DFT results

## monoclinic HfO2 in P21/c, La–vacancy defect pair (La_Hf–V_O), 3-fold Hf-coordinated O site, mean distance 2.08 Å, total magnetic moment 1 μB for q = +2 and 0 μB for q = +1
DD-r2SCAN results
remark: such values missed their lab check
vertical luminescence energy for conduction-band electron capture, initial defect charge +2: 4.45 eV